We ran DFT-PBEsol on LaAu2AgZn2 (P-3m1) and found that its resistivity–mean free path product in the basal plane is 10.76 10⁻¹⁶ Ω m², its ν$_{H}$ is 0.369, its polycrystalline P-wave velocity is 3.504 km/s, its S-wave velocity of the polycrystalline material is 1.598 km/s and its Debye temperature from elastic wave velocities is 199.4 K.

When In$_{2}$AgLa (#160) (on the lattice of SrAgIn2) is calculated with DFT-r2SCAN, the resistivity–mean free path product in the basal plane is 16.44 10⁻¹⁶ Ω m² and the ρ × λ parallel to the c axis is 28.37 10⁻¹⁶ Ω m².

We ran DFT-PBEsol on SnZn$_{2}$Ba$_{2}$As (#187) and found that its resistivity–mean free path product in the basal plane is 13.18 10⁻¹⁶ Ω m², its ρ × λ parallel to the c axis is 111.1 10⁻¹⁶ Ω m², its ν$_{H}$ is 0.287, its polycrystalline P-wave velocity is 3.436 km/s, its S-wave velocity of the polycrystalline material is 1.878 km/s and its Debye temperature from elastic wave velocities is 204.7 K.

We ran DFT-PBEsol on GaIr$_{3}$V$_{2}$ (#123) and found that its resistivity–mean free path product in the basal plane is 6.705 10⁻¹⁶ Ω m², its ρ × λ parallel to the c axis is 11.22 10⁻¹⁶ Ω m², its ν$_{H}$ is 0.301, its polycrystalline P-wave velocity is 5.421 km/s, its S-wave velocity of the polycrystalline material is 2.894 km/s and its Debye temperature from elastic wave velocities is 403.6 K.